First-principles data

HSE gives L12 PtPd3 (-3% (001) biaxial strain) a frequency of the lowest Γ-point optical mode (negative values denote imaginary frequencies) of 125.3 cm^-1.
HSE predicts that Ti2Al [P63/mmc] has a frequency of the lowest Γ-point optical mode (negative values denote imaginary frequencies) of 138.0 cm^-1.